Calculated properties

crystal; case; theory; remark; ¹¹⁵In isotropic hyperfine constant [MHz]; axial hyperfine parameter b for indium-115 (with A∥ = a + 2b) [MHz]
bixbyite indium(III) oxide; indium vacancy, charge +2, spin 3/2, on the In site with 6 O at a mean 2.19 Å, about C2 symmetry, nucleus: In with 6 O at 2.13 to 2.23 Å, 2.18 Å from the atom with the most spin, mean of 2 alike; hybrid DFT (HSE06); "a lower, rearranged state exists; the state is in doubt; the ground state is unsure; the isotropic part lacks core polarization"; -30.1; -0.67